{"compound": "hexagonal lanthana", "system": "(Zr_La–Oᵢ) defect complex, global-minimum configuration found for each charge state", "method": "HSE06", "remark": "not checked against measurements", "(+/-) level relative to the valence band maximum [eV]": 1.92, "pressure derivative of the (+1/-1) level position above the valence-band maximum [meV/GPa]": 13, "pressure derivative of the (+1/-1) level depth below the conduction-band minimum [meV/GPa]": -8}
{"compound": "beta-Ga2O3", "space_group": "C2/m", "system": "Be on Ga's site next to S on O's site, charge 0, spin 1/2, on the Ga site with 4 O at a mean 1.84 Å and the O site with 3 Ga at a mean 1.91 Å, about Cs symmetry, nucleus: Ga with 5 O at 1.93 to 2.11 Å and 1 S at 2.32 Å, 2.32 Å from the atom with the most spin, mean of 2 alike", "method": "r²SCAN on HSE06 geometries", "remark": "this charge is never the stable one; the isotropic part lacks core polarization; in a test radical the isotropic part was over 25% off the all-electron value", "A_iso(⁶⁹Ga) [MHz]": -54.2, "dipolar hyperfine coupling T(⁶⁹Ga) (A∥ = A_iso + 2T) [MHz]": -1.16}
{"compound": "ordered AlSb₀.₇₅As₀.₂₅", "space_group": "P4̄3m, No. 215", "system": "P_Al, atomically ordered alloy", "method": "G₀W₀@r²SCAN + r²SCAN+rVV10 relaxation energies", "remark": "spin-orbit coupling matters here, and is left out; a charge may not be stable; not converged with the cell's size; not checked against measurements", "(2+/+) level relative to the valence band maximum [eV]": 0.38}
{"compound": "otherwise H-covered Si(110)", "system": "band of the Si-Si stretch of SiH3 bonded to Si (mixed with the motion of the slab's own bonds; one mode per cell) at the reacting site after the step Si2H6(g) → SiH3* + SiH3* (at two bonded surface atoms (bare Si and bare Ge)), 1.3 nm² cell", "method": "PBEsol", "remark": "the product may have lower forms; less sure, as it couples to atoms that were held", "ω_harm [cm⁻¹]": 442}
{"compound": "amorphous In-Ga-Zn oxide (In:Ga:Zn = 1:1:2)", "system": "Ga atom (with a share of the trapped electrons; neighbours O at 1.87, 1.90 and 1.90 Å; nearest metal Zn at 2.42 Å; 1.63 Å from the defect) at an O vacancy with one H 3.4 Å away (charge -1; as H on metal; the missing O was bonded to 1 Ga and 3 Zn; the metals nearest to the vacant site are Zn at 1.5 Å, Ga at 1.6 Å, Zn at 2.8 Å, Zn at 3.3 Å and Zn at 3.4 Å)", "method": "r²SCAN ΔSCF", "remark": "not checked against measurements; a learned potential made the glass; metals trap two of the electrons, and in HSE06 such forms are almost never as stable as charge +1; without the cell's charged background, about 0.2 eV higher per unit of positive charge", "Ga 2p chemical shift in binding energy, referenced to the average of all Ga sites in the defect-free film [eV]": -0.73}
{"compound": "HNMe2 adsorbed on GaN(0001), with three Cl for every four top Ga atoms", "system": "adsorbed as the whole molecule, 0.95 per square nanometre", "method": "HSE06-D3//r²SCAN+rVV10", "remark": "not checked against measurements; the slab has an unscreened polarization field", "Ead (negative values indicate attraction to the surface) [eV]": -0.34}
{"compound": "the reaction Al(CH3)2Cl* → Al(CH3)2* + Cl* on Al/Sc-terminated Al3Sc(111) precovered with 7.7 Br per nm²", "system": "1.16 nm² cell", "method": "harmonic transition-state theory on optB88-vdW//rev-vdW-DF2", "remark": "the same calculation in rev-vdW-DF2 missed its lab check on clean surfaces' barriers; the saddle has no imaginary mode on a rigid slab; any barrier to entering the layer is left out; the saddle is mainly another motion than the bond's breaking; may be too fast, as any rise to the separated fragments isn't counted", "base-10 logarithm of the reaction probability per incident gas molecule at 300 °C, if not blocked by the layer": -10.1}
{"compound": "NiSi₂ (nickel disilicide)", "space_group": "Fm3̄m, No. 225", "system": "Hf_Si", "method": "r2SCAN", "remark": "not checked against measurements", "defect formation energy of dissolved Hf, chemical potentials fixed by bulk Hf and bulk Si [eV]": 0.15}
{"compound": "hafnon (hafnium orthosilicate)", "system": "Na_Si", "method": "r2SCAN", "nearest-neighbor Na-O distance (charge state -2) [Å]": 1.98, "off-center displacement of Na (charge state -2) [Å]": 0.42, "nearest-neighbor Na-O distance (charge state -3) [Å]": 1.95, "off-center displacement of Na (charge state -3) [Å]": 0.01}
{"compound": "wurtzite CdS (P6₃mc) containing 1.2×10²¹ cm⁻³ of Ga on the Cd site (6.25% substitution)", "system": "non-SOC calculation, ordered array of charge-neutral dopants, undoped r2SCAN+rVV10 cell parameters", "method": "HSE06 on r²SCAN geometries", "remark": "not checked against measurements", "band velocity at EF normalised to the undoped value after correction for band folding by the dopant array": 1.05, "spectral weight of the unfolded band at the Fermi surface [%]": 71, "Ga-projected weight of the band at EF [%]": 18, "contribution of the replaced host atom to the band at the Fermi surface before doping [%]": 2.9}
{"compound": "amorphous SiO₂ slab with 2.1 –OSiMe3/nm² and 2.1 OH/nm² on its surface", "system": "C atom (in C11H20O2; bonded to 2 C and O) of reacted 2,2,6,6-tetramethyl-3,5-heptanedione (enol) (turned into C12H23O2 (with CH3 from the slab, on Si)), adsorbed at a surface density of 0.69 × 10¹⁴ per cm²", "method": "r²SCAN+rVV10", "remark": "one small patch, and a learned potential made the glass; the surface is metastable, as it has a lower form; other products may be lower", "shortest C–C bond length [Å]": 1.34, "maximum C–C bond length [Å]": 1.51, "C–O bond length [Å]": 1.36, "vertical position with respect to the top non-H surface atom prior to adsorption [Å]": 2.1}
{"compound": "oxo-transfer reaction NiCl₂ + N₂O → NiOCl₂ + N₂ in the gas phase", "method": "ωB97M-V//ωB97X-D3(BJ)", "Eckart tunneling factor at the highest transition state (100 °C, quintet path)": 1.1, "Eckart tunneling factor at the highest transition state (200 °C, quintet path)": 1.1, "Eckart tunneling factor at the highest transition state (300 °C, quintet path)": 1, "Eckart tunneling factor at the highest transition state (400 °C, quintet path)": 1}
{"compound": "aminated monoclinic-phase HfO₂(001) surface with 3.8 nm⁻² bridging NH₂ plus 3.8 nm⁻² bridging OH", "system": "band of the antisymmetric N-H stretch of NH2 bonded to two Hf (one mode per cell) at the reacting site before the step N-H* + SiMe3(NMe2) → N-SiMe3* + HNMe2, supercell cross-section 1.1 nm²", "method": "r²SCAN+rVV10", "remark": "such values missed their lab check in r2SCAN+rVV10", "ω_harm [cm⁻¹]": 3556, "anharmonicity-corrected wavenumber (Morse model) [cm⁻¹]": 3399, "harmonic frequency with H replaced by D [cm⁻¹]": 2617}
{"compound": "4H-SiC", "space_group": "P63mc", "system": "vanadium (V, which isn't a vacancy) on Si's site next to a vacancy of Si, 4H polytype, charge -1, spin 1, on the hexagonal site of Si and the quasi-cubic site of Si, about Cs symmetry, nucleus: Si with 4 C at 1.84 to 1.90 Å, 1.84 Å from the atom with the most spin", "method": "PBEsol on HSE06 geometries", "local spin population from Voronoi analysis [electrons]": 0.008}
{"compound": "an O vacancy with added H near the interface of amorphous HfO2 on monolayer WS2", "system": "1.1 Å into the amorphous HfO2 from interface 1", "method": "HISS", "remark": "one site in one model; the defect moves or rebonds away from this site; a lower structure may be missing; not checked against measurements", "passivation energy relative to a free H atom (positive for binding), EF at the conduction-band edge of monolayer WS₂ [eV]": 2.30}
{"compound": "elementary step CHC(O)CHC(CH)O* + O* → CHC(O)CC(CH)O* + OH* on Ir(100)", "method": "rev-vdW-DF2", "remark": "this method missed its lab check", "ETS − EIS, with the reactants adsorbed separately as the initial state [eV]": 1.58}
{"compound": "RuCp2 adsorbed on bare WC(0001), ending in W", "system": "adsorbed as the whole molecule, 1.14 per square nanometre", "method": "r²SCAN+rVV10", "remark": "this method missed its lab check; partly dissociated, with a bond stretched by over 18%", "Ead (negative values indicate attraction to the surface) [eV]": -3.49}
{"compound": "TaN", "space_group": "P-6m2", "system": "dissolved Sb, rich limits set by the pure elements or spontaneous vacancies, ignoring other compounds", "method": "optB86b-vdW on r²SCAN geometries", "remark": "the same calculation in r2SCAN missed its lab check; this route is in doubt", "equilibrium activation energy for diffusion by the N vacancy mechanism, relative to its most stable site (Ta-rich limit) [eV]": 8.99, "equilibrium activation energy for diffusion by the N vacancy mechanism, relative to its most stable site (N-rich limit) [eV]": 17.00}
{"compound": "ScAl", "space_group": "Pm-3m", "system": "S trapped at a vacancy of Al, S next to 1 Al and 4 Sc, including the vacancy's formation, S taken from H2S with release of H2, removed Al referred to the pure element", "method": "r2SCAN", "remark": "not checked against measurements", "energy of solution ΔE_sol (ZPE not included) [eV]": -0.26, "dissolution energy including zero-point vibrational energy [eV]": -0.34}
{"compound": "tantalum nitride Ta₄N₃", "space_group": "I4/mmm, No. 139", "system": "Ni diffusing interstitially, vacancy-ordered rock-salt structure", "method": "r2SCAN", "Bader charge on Ni at the saddle point [e]": -0.97, "magnetic moment of Ni at the transition state [Bohr magnetons]": 0, "relaxation volume ΔV_rel at the transition state [Å³]": 14.5, "d_min(Ni-Ta) at the TS [Å]": 2.12, "d_min(Ni-N) at the TS [Å]": 2.72}
{"compound": "Ru(0001) with 1 ML of H in fcc sites", "system": "N atom (bonded to 2 C and Si) of intact adsorbed SiH3(NMe2), adsorbed at a surface density of 0.99 × 10¹⁴ per cm²", "method": "r²SCAN ΔSCF on r²SCAN+rVV10 geometries", "remark": "its lab check passed, but had no case like this", "N 1s binding energy (referenced to the Fermi level, calibrated to one measured line) [eV]": 398.52}
{"compound": "amorphous oxide with a metal composition of In:Ga:Zn = 1:3:6", "system": "O atom (neighbours Zn at 1.89 Å (which has 3 O), Zn at 1.99 Å (5 O), Zn at 2.00 Å (4 O), In at 2.23 Å (5 O)), defect-free, melt-quenched sample 5", "method": "r²SCAN ΔSCF", "remark": "not checked against measurements; a learned potential made the glass", "O 1s chemical shift in binding energy, referenced to the average of all O sites in the defect-free film [eV]": -0.01}
{"compound": "surface reaction Rh(acac)(CO)₂* → Rh(CH₃C(O)CHC(CH₂)O)(CO)₂* + H* on the Rh(211) surface carrying 5.6 preadsorbed CH₃ per square nanometre", "system": "1.78 nm² cell, acac: acetylacetonate", "method": "harmonic transition-state theory on RPBE//rev-vdW-DF2", "remark": "may be too fast, as any rise to the separated fragments isn't counted; the reactant is unbound in this method, so this means little", "log10 of the forward rate constant in s⁻¹ at 200 °C": 7.1, "log10 of the forward rate constant in s⁻¹ at 300 °C": 8.0, "log10 of the forward rate constant in s⁻¹ at 400 °C": 8.6}
{"compound": "an extra C atom in amorphous Al60Ti40", "system": "in one cell, at the most stable site, with nearby atoms Ti 2.00, Ti 2.03, Al 2.14, Ti 2.15, Ti 2.18, Ti 2.25 Å away, without zero-point energy", "method": "r2SCAN", "remark": "not checked against measurements; a learned potential made the glass", "ΔE_sol per atom at the most stable site, referenced to diamond [eV]": -1.00}
{"compound": "SiHCl₃* → SiHCl₂* + Cl* on I-precovered, Si-terminated TaSi₂(101̄2) (6.5 I/nm²)", "system": "cell cross-section 1.53 nm^2", "method": "optB88-vdW//rev-vdW-DF2", "remark": "the same calculation in rev-vdW-DF2 missed its lab check on clean surfaces' barriers; the surface itself rearranges; the layer rearranges into a higher form than its reference, and a lower one may exist; an adsorbed state may be short-lived; the search may have missed a lower arrangement of the layer", "reverse activation barrier from the separately adsorbed products [eV]": 1.67}
{"compound": "Al2O3 on GaN(0001)", "system": "O atom (bonded to 3 Al at 1.72 to 1.87 Å; 3.0 Å from the defect's centre; 2.9 Å into the amorphous Al2O3 from the interface at the Ga face (0001) of GaN) at interstitial H (charge -1; 4.2 Å into the amorphous Al2O3 from the interface at the Ga face (0001) of GaN) in a stack", "method": "PBEsol ΔSCF on HSE06 geometries", "remark": "atoms' shifts narrowly missed their lab check; one small model of the interface; the glass has partly ordered", "O 1s BE shift vs. the same atom without the defect [eV]": -0.47, "initial-state O 1s binding energy shift relative to the same atom in the defect-free structure [eV]": -0.44, "contribution of final-state screening to the oxygen 1s XPS shift compared with the same atom without the defect [eV]": -0.03}
{"compound": "RhSi (rhodium silicide)", "space_group": "Pnma, No. 62", "system": "Nb_Rh, chemical potentials bounded by the elemental phases or spontaneous vacancy formation, competing compounds not considered", "method": "RPBE on r²SCAN geometries", "remark": "not checked against measurements; may not be converged with the cell's size", "defect formation energy of dissolved Nb, Rh-rich chemical potentials, bulk Nb reference [eV]": 1.79, "defect formation energy of dissolved Nb, Si-rich chemical potentials, bulk Nb reference [eV]": 0.21}
{"compound": "non-crystalline Ga-Zn oxide of metal composition Ga:Zn = 2:1", "system": "Ga atom (neighbours O at 1.82, 1.83 and 1.86 Å; H at 1.60 Å; nearest metal Ga at 2.95 Å; 1.6 Å from the defect) at an O vacancy holding two H (charge 0; as two H on metals; the missing O was bonded to 2 Ga and 1 Zn; nearest metals Ga at 1.7 Å, Ga at 1.9 Å, Zn at 2.0 Å, Zn at 3.0 Å and Ga at 3.1 Å)", "method": "r²SCAN ΔSCF", "remark": "not checked against measurements; a learned potential made the glass", "Ga 2p chemical shift in binding energy, referenced to the average of all Ga sites in the defect-free film [eV]": -0.07}
{"compound": "non-crystalline In-Zn oxide of metal composition In:Zn = 1:5", "system": "Zn atom (bonded to 4 O at 1.92 to 2.09 Å), defect-free, melt-quenched sample 3", "method": "r2SCAN", "remark": "such values missed their lab check; a learned potential made the glass", "zinc-67 quadrupolar coupling C_Q [MHz]": -20.9, "asymmetry parameter η of the electric field gradient tensor": 0.80}
{"compound": "non-crystalline In-Ga oxide of metal composition In:Ga = 2:1", "system": "O atom (bonded to 3 In; 3.37 Å from the defect) at interstitial H (charge -1; as a hydroxyl; nearest metals In at 2.8 Å, In at 2.9 Å, Ga at 2.9 Å, In at 3.0 Å and In at 3.1 Å)", "method": "HSE06 on r²SCAN geometries", "remark": "such values missed their lab check; a learned potential made the glass; metals trap two of the electrons, and in HSE06 such forms are almost never as stable as charge +1; includes a lasting rearrangement of the glass", "nuclear quadrupole coupling constant C_Q of ¹⁷O [MHz]": 6.13}
{"compound": "rock salt GaN with Be on 8.33% of the cation sites and Si on 8.33% of the cation sites", "system": "stress-free, one quasi-random Ga40Be4Si4N48 cell", "method": "r²SCAN+rVV10", "remark": "this method missed its lab check", "total energy relative to the wurtzite structure [meV per formula unit]": 878.6}
{"compound": "ordered Hf₀.₅Zr₀.₅O₂", "space_group": "Pc, No. 7", "system": "(Ta_Hf–Hᵢ) defect complex, polar orthorhombic phase, Hf and Zr in alternate (001) planes, charge -1, C1 symmetry, local vibrational mode: the 2nd highest of 3", "method": "r2SCAN", "harmonic vibrational wavenumber [cm⁻¹]": 1450, "harmonic vibrational frequency of the deuterated defect (H → D) [cm⁻¹]": 1040}